Computed values

Hf4NbC5 in C2/m, neutral C vacancy (site 1 of 3), 30-atom cell, from the pure elements by DFT-r2SCAN => formation energy 1.58 eV
MgY3Zn4 in R-3m, neutral Y-on-Zn antisite (14-fold site), 32-atom cell, from the pure elements by r2SCAN+SOC (remark: doubtful: it includes the strain energy of another functional's geometry) => formation energy 1.91 eV
AlZn2Rh4Ti in No. 123, neutral Al-on-Rh antisite defect, 32-atom cell, from the pure elements by DFT-HSE06 (remark: doubtful: it includes the strain energy of another functional's geometry) => formation energy 2.04 eV
Fe2Pt4Ni3 in C2/m, neutral Fe vacancy, 36-atom cell, from the pure elements by DFT-PBEsol => formation energy 1.90 eV